First-principles data

SiB3 [Imma], As on Si's site by r2SCAN, against HSE06's band edges → defect's donor level, below the conduction-band bottom 0.22 eV, defect's deepest level, from the nearer band edge 0.22 eV